Computed values

Crystal, Symmetry, Theory, Result
MgLi2SiTe4, I-42m, SCAN, effective mass of electrons 0.38 m_0
Co4PdPt3, P-6m2, DFT-LDA, N(E) within ~0.2 eV of EF 1.024 states/eV per atom; spin polarisation near the Fermi level -66.82 %; maximum site-projected spin moment 1.872 μ_B